{"formula": "FeLi2F4", "sg": "P4_2/mnm, tetragonal", "xc": "r²SCAN+U", "largest local moment [μB]": 3.44, "net magnetization [T]": 0.00, "E(lowest non-FM order) − E(FM) [meV per magnetic atom]": -1}
{"formula": "Ni3Mn2Si3", "sg": "P2_1/m, monoclinic", "xc": "r2SCAN", "mean atomic volume [Å^3/atom]": 12}
{"formula": "Pt2Ni", "sg": "Immm, orthorhombic", "xc": "r2SCAN", "mean atomic volume [Å^3/atom]": 14}
{"formula": "La4NiAu3", "sg": "Pmm2", "xc": "r2SCAN", "mass density [g cm⁻³]": 9.39, "energy above the lowest-energy combination of other phases [meV per atom]": 20, "cohesive energy per atom [eV/atom]": 4.55, "DOS at EF [per eV per atom]": 0.82}
{"formula": "SnNiO3", "sg": "Cmcm, orthorhombic", "xc": "r²SCAN+U", "E_f [eV/atom]": -1.6}
{"formula": "Sn2SrSb2As4", "sg": "P-3m1, trigonal", "xc": "PBEsol", "mass density [g cm⁻³]": 6.15, "energy above the lowest-energy combination of other phases [meV per atom]": 7, "DOS at EF [per eV per atom]": 0.06}
{"formula": "Zr2NiO5", "sg": "Cmcm, orthorhombic", "xc": "r²SCAN+U", "E_f [eV/atom]": -3.1}
{"formula": "Nb3Se2", "sg": "I4/mmm, tetragonal", "xc": "r²SCAN+rVV10", "mean atomic volume [Å^3/atom]": 20}
{"formula": "Co4Nb5Ge", "sg": "P2/c, monoclinic", "xc": "r2SCAN", "remark": "the magnetic order is undecided", "largest local moment [μB]": 1.68, "net magnetization [T]": 0.03, "magnitude of the spin polarisation P at the Fermi energy [%]": 3}
{"formula": "CdNdFrPo3(130) surface", "sg": "Cmcm, orthorhombic", "xc": "r²SCAN+rVV10", "remark": "4f levels left out", "IP [eV]": 4.5}
{"formula": "VFe2O4", "sg": "Imma, orthorhombic", "xc": "r²SCAN+U", "mass density [g cm⁻³]": 5.00, "energy above the lowest-energy combination of other phases [meV per atom]": 7}
{"formula": "Sc3Fe4MnY8O24", "sg": "Cc, monoclinic", "xc": "HSE06", "largest local moment [μB]": 4.02, "net magnetization [T]": 0.00, "E(lowest non-FM order) − E(FM) [meV per magnetic atom]": -105}
{"formula": "Mn2Nb(116) surface", "sg": "I4/mmm, tetragonal", "xc": "r²SCAN+rVV10", "γ_surf [J/m^2]": 2.3}
{"formula": "MoZr3N6", "sg": "R3, rhombohedral", "xc": "r2SCAN", "mass density [g cm⁻³]": 6.02, "energy above the lowest-energy combination of other phases [meV per atom]": 121, "cohesive energy per atom [eV/atom]": 6.42}
{"formula": "TcZrO4", "sg": "P-42_1m, tetragonal", "xc": "r2SCAN", "total magnetic moment per atom [μB per atom]": 0.0}
{"formula": "Sc2(SeO3)3", "sg": "R3m", "xc": "r²SCAN+rVV10", "mass density [g cm⁻³]": 3.62, "energy above the lowest-energy combination of other phases [meV per atom]": 121, "cohesive energy per atom [eV/atom]": 4.87}
{"formula": "GaMn2Ti2C3", "sg": "P6_3/mmc, hexagonal", "xc": "r2SCAN", "G [GPa]": 136, "modulus of elasticity in tension [GPa]": 332}
{"formula": "Nb2TaLiN4", "sg": "Pnnm, orthorhombic", "xc": "r2SCAN", "G [GPa]": 202, "modulus of elasticity in tension [GPa]": 488}
{"formula": "GeVO5P", "sg": "P-1, triclinic", "xc": "r²SCAN+U", "G [GPa]": 46, "modulus of elasticity in tension [GPa]": 101}
{"formula": "Au6Ti", "sg": "C2/m, monoclinic", "xc": "r2SCAN", "mass density [g cm⁻³]": 16.99, "energy above the lowest-energy combination of other phases [meV per atom]": 10, "cohesive energy per atom [eV/atom]": 3.81, "DOS at EF [per eV per atom]": 0.33}
{"formula": "Pt2Al3Si", "sg": "Pn-3m", "xc": "PBEsol", "mass density [g cm⁻³]": 8.32, "energy above the lowest-energy combination of other phases [meV per atom]": -3, "DOS at EF [per eV per atom]": 0.32}
{"formula": "GeV2S7", "sg": "P1, triclinic", "xc": "r²SCAN+rVV10", "mean atomic volume [Å^3/atom]": 22}
{"formula": "Cd4Zn11Co2SnS18", "sg": "P3m1", "xc": "r2SCAN", "largest local moment [μB]": 2.35, "net magnetization [T]": 0.00, "E(lowest non-FM order) − E(FM) [meV per magnetic atom]": -81}
{"formula": "AlCo4Y", "sg": "Cccm, orthorhombic", "xc": "r2SCAN", "computed energy gap [eV]": 0.0}
{"formula": "AuRuF7", "sg": "P-1", "xc": "r²SCAN+rVV10", "computed energy gap [eV]": 0.7}
{"formula": "AuV2Ge", "sg": "C2/c, monoclinic", "xc": "r2SCAN", "largest local moment [μB]": 2.02, "net magnetization [T]": 0.00, "magnitude of the spin polarisation P at the Fermi energy [%]": 0.00}
{"formula": "SiAs2S5", "sg": "C2, monoclinic", "xc": "r²SCAN+rVV10", "mass density [g cm⁻³]": 2.56, "energy above the lowest-energy combination of other phases [meV per atom]": 71, "cohesive energy per atom [eV/atom]": 3.61}
{"formula": "Hf3GeSi", "sg": "Cmmm, orthorhombic", "xc": "r2SCAN", "G [GPa]": 99.2, "modulus of elasticity in tension [GPa]": 243}
{"formula": "Bi2SiTe5", "sg": "P1, triclinic", "xc": "r²SCAN+rVV10", "remark": "without spin-orbit coupling", "computed energy gap [eV]": 0.6}
{"formula": "Hg3B2H8Te2", "sg": "C2, monoclinic", "xc": "r²SCAN+rVV10", "mass density [g cm⁻³]": 6.27, "energy above the lowest-energy combination of other phases [meV per atom]": 88, "cohesive energy per atom [eV/atom]": 2.55}
{"formula": "FeVHfC", "sg": "I4mm, tetragonal", "xc": "r2SCAN", "E_f [eV/atom]": -0.5}
{"formula": "RaLiCl3", "sg": "Pnma, orthorhombic", "xc": "r²SCAN0", "E_f [eV/atom]": -2.6}